Calculated properties

Formula  Symmetry  System  Functional  Result
Sc2TeSe  P6_3/mmc, No. 194  -  PBEsol  phonon-limited resistivity at 300 K 35.4 μΩ cm
RuCuW4Ta4  Cmmm, No. 65  -  PBEsol  density of states within about 0.4 eV of the Fermi level 0.664 states/eV per atom; shear modulus (Hill average) 97.72 GPa; Young's modulus (Hill average) 260.9 GPa; highest zone-centre vibration of the computed cell 205.6 cm⁻¹; energy of mixing from Ta2W2Ru and Ta2W2Cu in the I4/mmm structure 22.06 meV/atom; Poisson's ratio (Hill average) 0.335
AlGa4N4As  I-4m2, No. 119  -  PBEsol  elastic constant C33 190.8 GPa; elastic constant C44 87.12 GPa; Poisson's ratio (Hill average) 0.300; Vickers hardness (empirical estimate) 10.42 GPa; longitudinal speed of sound in a polycrystal 6.577 km/s; transverse speed of sound in a polycrystal 3.517 km/s
NaK3Rb2O2Te  Pmm2, No. 25  -  SevenNet-0 (machine-learned potential)  volume 33.8 Å³/atom
PtIr5  Cmmm, No. 65  -  HSE06  lowest optical phonon at the zone centre (negative if imaginary) 115.6 cm⁻¹
WSe3  Im-3, No. 204  -1% biaxial strain in the (001) plane  PBEsol  volume 21.3 Å³/atom
Al4NbZr  F-43m, No. 216  -0.5% biaxial strain in the (001) plane  PET-OMat-S (machine-learned potential)  volume 16.7 Å³/atom
SnAgCsCl6  P312, No. 149  +2.25% shear strain between [11-20] and [1-100]  SCAN  calculated smallest direct gap 2.226 eV